First-principles data

compound, system, theory, remark, result
gas-phase reaction between BBr₃ and SiCl₃ yielding BBr₂ and SiBrCl₃ by abstraction, -, PW6B95-D3(BJ)//ωB97X-D3(BJ), -, reaction enthalpy ΔH_r (298 K) 34.1 kJ/mol
gas-phase reaction Al(N(CH3)2)2F → Al(N(CH3)2)2 + F, -, ωB97M(2)//PBE0-D3(BJ), not checked against measurements, "heat of reaction, ΔH, at 298 K 659.6 kJ/mol"
the gas-phase reaction CH3N(CH3)CHO → HN(CH3)2 + CO, -, ωB97M(2)//PBE0-D3(BJ), not checked against measurements, "heat of reaction, ΔH, at 298 K 65.8 kJ/mol"
gas-phase reaction Ru(EtCp)(dmpd) + C6H5OH → Ru(OC6H5)(EtCp) + Hdmpd, "second reactant: a molecular model of a phenolic hydroxyl; surface modeled: an oxidised carbon mask, or a resist; Hdmpd: 2,4-dimethyl-1,3-pentadiene, dmpd: 2,4-dimethylpentadienyl", ωB97M-V//ωB97X-D3(BJ), "not checked against measurements; the new group bends back onto the metal, which a surface may not allow", reaction enthalpy ΔH_r (298 K) 141.0 kJ/mol; Gibbs free energy of reaction at 100 °C and 1 bar 126.8 kJ/mol; Gibbs free energy of reaction at 200 °C and 1 bar 123.7 kJ/mol; Gibbs free energy of reaction at 300 °C and 1 bar 120.7 kJ/mol; Gibbs free energy of reaction at 400 °C and 1 bar 117.9 kJ/mol
the gas-phase reaction CH3C(CH3)2CH3 → CH3C(CH3)CH3 + CH3, -, CCSD(T)//PBE0-D3(BJ), -, "heat of reaction, ΔH, at 298 K 365.2 kJ/mol"
ligand-exchange channel of the gas-phase Ga(CH₃)₃ + SiH₃N(CH₃)₂ reaction leading to Ga(N(CH₃)₂)(CH₃)₂ + SiH₃CH₃, -, PW6B95-D3(BJ)//ωB97X-D3(BJ), not checked against measurements, reaction enthalpy ΔH_r (298 K) -18.3 kJ/mol
gas-phase reaction CH3CH2CH2CH3 → CH3CH2CH2 + CH3, -, ωB97M(2)//PBE0-D3(BJ), not checked against measurements, "heat of reaction, ΔH, at 298 K 379.8 kJ/mol"
gas-phase reaction InMe2(NEt2) → InMe2(NHEt) + C2H4, -, ωB97M-V//PBE0-D3(BJ), not checked against measurements, ΔrH(298 K) 73.3 kJ/mol; Gibbs free energy change of the reaction at 298 K and 1 bar 22 kJ/mol; Gibbs free energy change of the reaction at 500 K and 1 bar -15 kJ/mol; Gibbs free energy change of the reaction at 700 K and 1 bar -51 kJ/mol
gas-phase reaction CH3C(CH3)C(CH3)CH3 → dmbd + H2, "dmbd: 2,3-dimethylbutadiene", ωB97M(2)//PBE0-D3(BJ), not checked against measurements, "heat of reaction, ΔH, at 298 K 116.4 kJ/mol"
gas-phase reaction NbI5 + NH3 → NbI4(NH2) + HI, -, r²SCAN-D4//PBE0-D3(BJ), not checked against measurements, ΔrH(298 K) 29.5 kJ/mol
gas-phase reaction VI4 + NH3 → VI3(NH2) + HI, -, ωB97M-V//PBE0-D3(BJ), not checked against measurements, ΔrH(298 K) 25.0 kJ/mol; Gibbs free energy change of the reaction at 298 K and 1 bar 18 kJ/mol; Gibbs free energy change of the reaction at 500 K and 1 bar 11 kJ/mol; Gibbs free energy change of the reaction at 700 K and 1 bar 3 kJ/mol
gas-phase reaction Sn(NEtMe)2 → SnH(NEtMe) + MeN=CHMe, -, r²SCAN-D4//PBE0-D3(BJ), not checked against measurements, ΔrH(298 K) 111.8 kJ/mol
gas-phase reaction GeMe3(OMe) → GeHMe3 + HCHO, -, r²SCAN-D4//PBE0-D3(BJ), not checked against measurements, ΔrH(298 K) 133.7 kJ/mol
gas-phase reaction SiCl3OCH3 → SiCl3O + CH3, -, r²SCAN+rVV10//PBE0-D3(BJ), not checked against measurements, "heat of reaction, ΔH, at 298 K 379.6 kJ/mol"
gas-phase protolysis Sc(N(CH3)2)3 + HCl → Sc(N(CH3)2)2Cl + HN(CH3)2, -, ωB97M-V//ωB97X-D3(BJ), this method missed its lab check on transition metals' reaction enthalpies, reaction enthalpy ΔH_r (298 K) -128.8 kJ/mol; Gibbs free energy of reaction at 100 °C and 1 bar -140.1 kJ/mol; Gibbs free energy of reaction at 200 °C and 1 bar -143.3 kJ/mol; Gibbs free energy of reaction at 300 °C and 1 bar -146.4 kJ/mol; Gibbs free energy of reaction at 400 °C and 1 bar -149.4 kJ/mol
exchange reaction MoO₂Br₂(g) + Zn(C₂H₅)₂(g) → MoO₂(C₂H₅)Br(g) + Zn(C₂H₅)Br(g), -, PW6B95-D3(BJ)//ωB97X-D3(BJ), not checked against measurements, reaction enthalpy ΔH_r (298 K) -61.6 kJ/mol
the gas-phase reaction Pt(dmap)2 + H2O → Pt(OH)(dmap) + Hdmap, dmap: 1-dimethylamino-2-propoxo, PBE0-D3(BJ), not checked against measurements, "ΔrH(298 K) 178.8 kJ/mol; reaction entropy change at 298 K, 1 bar 77 J/(mol K)"
gas-phase reaction MoO2Br2 + HOSiH2OSiH2OH → MoO2(OSiH2OSiH2OH)Br + HBr, second reactant: a molecular model of a pair of neighbouring silanols; surface modeled: silica, PBE0-D3(BJ)//ωB97X-D3(BJ), "not checked against measurements; the new group bends back onto the metal, which a surface may not allow", reaction enthalpy ΔH_r (298 K) -3.0 kJ/mol
exchange reaction Rh(CH₂CHCH₂)(CO)₂(g) + AlCl₃(g) → RhCl(CO)₂(g) + Al(CH₂CHCH₂)Cl₂(g), -, PBE0-D3(BJ)//ωB97X-D3(BJ), not checked against measurements, reaction enthalpy ΔH_r (298 K) 159.6 kJ/mol
the gas-phase ligand exchange Hf(CH3O)4 + BH3 → HfH(CH3O)3 + BH2OCH3, -, r²SCAN-D4//ωB97X-D3(BJ), not checked against measurements, reaction enthalpy ΔH_r (298 K) 4.5 kJ/mol
gas-phase reaction Ga(iBu)3 → GaH(iBu)2 + Me2C=CH2, -, PBE0-D3(BJ), not checked against measurements, "ΔrH(298 K) 105.1 kJ/mol; reaction entropy change at 298 K, 1 bar 193 J/(mol K)"
gas-phase reaction SiBr3Cl → SiBr2Cl + Br, -, PBE0-D3(BJ), -, "heat of reaction, ΔH, at 298 K 360.5 kJ/mol; ΔS at 298 K and 1 bar 151 J/(mol K)"
gas-phase reaction IrO2 → Ir + O2, -, optB88-vdW//PBE0-D3(BJ), not checked against measurements; spin-orbit coupling is treated only roughly, "heat of reaction, ΔH, at 298 K 532.3 kJ/mol"
gas-phase reaction Al(N(CH3)2)2I → Al(N(CH3)2)(CH3N)I + CH3, -, rev-vdW-DF2//PBE0-D3(BJ), not checked against measurements, "heat of reaction, ΔH, at 298 K 354.2 kJ/mol"
the gas-phase protolysis Co(tmeda)Cl2 + CH3OH → Co(tmeda)(CH3O)Cl + HCl, tmeda: tetramethylethylenediamine, PW6B95-D3(BJ)//ωB97X-D3(BJ), the same calculation in ωB97M-V missed its lab check on transition metals' reaction enthalpies, reaction enthalpy ΔH_r (298 K) 95.6 kJ/mol
gas-phase reaction Pt(MeCp)Me3 + HF → Pt(MeCp)Me2F + CH4, -, ωB97M(2)//PBE0-D3(BJ), not checked against measurements, ΔrH(298 K) 8.3 kJ/mol
exchange reaction Si(CH₃)₄(g) + SiH₂Cl₂(g) → SiCl(CH₃)₃(g) + SiH₂ClCH₃(g), -, ωB97M-V//ωB97X-D3(BJ), not checked against measurements, reaction enthalpy ΔH_r (298 K) -26.9 kJ/mol; Gibbs free energy of reaction at 100 °C and 1 bar -33.7 kJ/mol; Gibbs free energy of reaction at 200 °C and 1 bar -35.5 kJ/mol; Gibbs free energy of reaction at 300 °C and 1 bar -37.3 kJ/mol; Gibbs free energy of reaction at 400 °C and 1 bar -39.1 kJ/mol
"WCl₅ + (CH₃)₂NNH₂ → W(CH₃N(CH₃)NH)Cl₄ + HCl (protonolysis, gas phase)", -, PW6B95-D3(BJ)//ωB97X-D3(BJ), the same calculation in ωB97M-V missed its lab check on transition metals' reaction enthalpies; strong spin-orbit coupling is left out, reaction enthalpy ΔH_r (298 K) -57.9 kJ/mol
the gas-phase insertion Ta(CH3)3Cl2 + SiH2 → Ta(SiH2CH3)(CH3)2Cl2, -, PW6B95-D3(BJ)//ωB97X-D3(BJ), the same calculation in ωB97M-V missed its lab check on transition metals' reaction enthalpies, reaction enthalpy ΔH_r (298 K) -236.8 kJ/mol
gas-phase reaction GeCl3(O2CH) → GeHCl3 + CO2, -, CCSD(T)//PBE0-D3(BJ), not checked against measurements, ΔrH(298 K) -0.6 kJ/mol
gas-phase reaction Co(Me-amd)2 → Co(CH3NC(CH3)N)(Me-amd) + CH3, "Me-amd: N,N'-dimethylacetamidinate", optB88-vdW//PBE0-D3(BJ), not checked against measurements; a ground state's spin is unsure, "heat of reaction, ΔH, at 298 K 222.4 kJ/mol"
addition reaction MoO₂Cl₂ + Si₂H₆ → MoO(SiH₃O)(SiH₃)Cl₂ in the gas phase, -, PBE0-D3(BJ)//ωB97X-D3(BJ), not checked against measurements, reaction enthalpy ΔH_r (298 K) -54.5 kJ/mol